Simulation summary

compound & symmetry & method & remark & E$_{form}$ [eV atom⁻¹] \\
\hline
Mg8S4Te3Se & P3m1 & PBE+D3(BJ) & doubtful: it includes the strain energy of another functional's geometry & -1.14 \\